DFT results

monoclinic Eu1 O8 Rb1 Te2 (space group #15)
functional: r2SCAN meta-GGA
V/N: 14 Å³ per atom

orthorhombic Ca1 Fe5 P3 (space group #63)
functional: r2SCAN meta-GGA
V/N: 14 Å³ per atom

K3Mo4O13F·3H2O (space group P-1)
functional: r2SCAN meta-GGA
V/N: 13 Å³ per atom

rhombohedral Rh9 Sr2 Y1 (space group #166)
functional: r2SCAN meta-GGA
V/N: 18 Å³ per atom

monoclinic Ac2 K3 Nd1 Se6 (space group #12)
functional: r2SCAN+rVV10
V/N: 33 Å³ per atom

tetragonal Al4 Mg1 Sc5 (space group #123)
functional: r2SCAN meta-GGA
V/N: 20 Å³ per atom

orthorhombic Ir1 Nb1 Zn1 (space group #63)
functional: r2SCAN meta-GGA
V/N: 16 Å³ per atom

hexagonal Fe3 Sc2 Sn1 (space group #194)
functional: r2SCAN meta-GGA
V/N: 16 Å³ per atom

PdUS4 (space group P2/m)
functional: r2SCAN+rVV10
V/N: 22 Å³ per atom

triclinic O14 Te2 Tl2 U3 (space group #2)
functional: r2SCAN meta-GGA
V/N: 18 Å³ per atom

tetragonal Cl6 Fr2 V1 (space group #139)
functional: r2SCAN+U+rVV10
V/N: 30 Å³ per atom

Li3PdPu2Se6 (space group C2/m)
functional: r2SCAN meta-GGA
V/N: 22 Å³ per atom

rhombohedral Cr3 Ni1 O6 (space group #146)
functional: r2SCAN+U
V/N: 10 Å³ per atom

rhombohedral Cl8 Pu1 Tl1 Zn2 (space group #148)
functional: r2SCAN+U
V/N: 28 Å³ per atom

hexagonal Au6 Ga1 Zn6 (space group #191)
functional: r2SCAN meta-GGA
V/N: 16 Å³ per atom

tetragonal F4 O2 Rb1 Re1 (space group #113)
functional: r2SCAN+rVV10
V/N: 19 Å³ per atom

monoclinic Cr3 O8 (space group #12)
functional: r2SCAN+U+rVV10
V/N: 12 Å³ per atom

hexagonal Lu1 Os2 (space group #194)
functional: r2SCAN meta-GGA
V/N: 17 Å³ per atom

monoclinic Ra1 S4 Sn3 (space group #6)
functional: r2SCAN+rVV10
V/N: 27 Å³ per atom

hexagonal N1 Pt1 V2 (space group #194)
functional: r2SCAN meta-GGA
V/N: 12 Å³ per atom

hexagonal Pt1 Si1 V1 (space group #194)
functional: r2SCAN meta-GGA
V/N: 14 Å³ per atom

orthorhombic Br4 Cl2 Cs2 V1 (space group #69)
functional: r2SCAN+U+rVV10
V/N: 32 Å³ per atom

C17H13NO (space group P-1)
functional: r2SCAN+rVV10
V/N: 9 Å³ per atom

orthorhombic Ca1 Ni2 O9 P2 (space group #62)
functional: r2SCAN+U
V/N: 11 Å³ per atom